Computed values

## AuAgBa2Sb2 (Pc)
DFT (r2SCAN) results
theoretical density: 7.187 g/cm3
average nearest-neighbor distance: 3.050 angstrom
lattice constant a: 6.760 angstrom
length of lattice vector b: 6.760 angstrom
lattice parameter c: 8.982 angstrom
conventional unit-cell parameter β: 112.1 deg

## Co4Mn3NiB4 (Amm2)
DFT (r2SCAN) results
remark: doubtful
theoretical density: 7.729 g/cm3
average nearest-neighbor distance: 2.109 angstrom
lattice constant a: 4.198 angstrom
length of lattice vector b: 7.252 angstrom
lattice parameter c: 7.093 angstrom
Ni–neighbour distance averaged over the 15 closest atoms: 2.494 angstrom